DFT results

We ran PBEsol on the band of the N-C stretch of CH2 bonded to C and N (mixed with the N-C stretch of CH3 bonded to N; the higher in wavenumber of 2 such; one mode per cell) at the reacting site before the step (O)2Hf(NEtMe)2* + H2O → (O)2Hf(NEtMe)(OH)* + HNEtMe (earlier: Hf(NEtMe)4 binds at O-H and loses NEtMe as HNEtMe, then the grafted group loses NEtMe as HNEtMe to another O-H) on amorphous SiO2 with 4.1 OH/nm² (computational cell 1.5 nm² in area) (remark: not checked against measurements; one small patch, and a learned potential made the glass; rough, from few k-points) and found that its IR intensity per cell summed over both in-plane directions is 59 km/mol.